Calculated properties

We ran hybrid DFT (HSE06) on the point defect Ni_{Cd} in monoclinic Ag2CdSiSe2S2 [#5] and found that its acceptor ionization energy (0/-) is 1.19 eV and its acceptor level (0/-) below E_c is 0.53 eV.
When the point defect V_{Mg} in monoclinic Mg2Cd2Te3Se [#5] is calculated with hybrid DFT (HSE06) (remark: further charges may be stable), the transition level (2+/0) above E_v is 0.50 eV, the transition level (2+/0) below E_c is 1.83 eV, the transition level (0/2-) above E_v is 0.97 eV and the transition level (0/2-) below E_c is 1.35 eV.
We ran hybrid DFT (HSE06) on the N_{O}-Ca_{Hf} associate in baddeleyite-type hafnium(IV) oxide and found that its triple donor level (3+/2+) above E_v is 0.89 eV, its triple donor level (3+/2+) below E_c is 4.80 eV, its double donor level (2+/+) above E_v is 1.73 eV, its double donor level (2+/+) below E_c is 3.96 eV, its donor level (+/0) above E_v is 2.04 eV and its donor ionization energy (+/0) is 3.65 eV.
When interstitial Ti in Tm2Ti2O7 [Fd-3m] is calculated with hybrid DFT (HSE06) (remark: 4f levels left out), the transition level (4+/3+) above E_v is 3.04 eV, the transition level (4+/3+) below E_c is 1.37 eV, the triple donor level (3+/2+) above E_v is 3.46 eV, the triple donor level (3+/2+) below E_c is 0.95 eV, the transition level (3-/4-) above E_v is 4.06 eV and the transition level (3-/4-) below E_c is 0.35 eV.
When the point defect Te_{i} in trigonal indium tellurate (In2TeO6) [#150] is calculated with hybrid DFT (HSE06), the transition level (6+/4+) above E_v is 0.66 eV and the transition level (6+/4+) below E_c is 2.43 eV.
We ran hybrid DFT (HSE06) on the point defect Cl_{i} in 2H-tungsten(IV) selenide and found that its transition level (+/-) above E_v is 0.25 eV and its transition level (+/-) below E_c is 1.27 eV.
We ran r²SCAN with HSE06 band edges on the point defect H_{i} in monoclinic Cu2ZnSiTe2S2 [#5] and found that its transition level (+/-) above E_v is 0.63 eV and its transition level (+/-) below E_c is 1.15 eV.
When Cl on S's site in RbAg3S2 [C2/m] (site 4i at 0.48 0 0.77) is calculated with r²SCAN with HSE06 band edges, the donor level (+/0) above E_v is 1.12 eV and the donor ionization energy (+/0) is 0.02 eV.